Calculated properties

## zinc-blende SiGe, (110)-oriented surface, 4.0 Å film, hydrogen-capped
PET-MAD-S 1.6 (machine-learned potential) results
surface energy relative to the bulk and H2 molecules: 0.310 J/m²

## lonsdaleite Si, (10-10)-oriented surface, 16.6 Å film, hydrogen-capped
revTPSS results
remark: doubtful: it includes the strain energy of another functional's geometry
surface energy relative to the bulk and H2 molecules: 0.122 J/m²

## Ge in P43212, (001) surface, 10.5 Å film, hydrogen-capped
DFT-r2SCAN results
remark: doubtful: it includes the strain energy of another functional's geometry
surface energy relative to the bulk and H2 molecules: 0.444 J/m²

## wurtzite SiC, (10-10)-oriented surface, 8.0 Å film, hydrogen-capped
DFT-PBE results
surface energy relative to the bulk and H2 molecules: -0.059 J/m²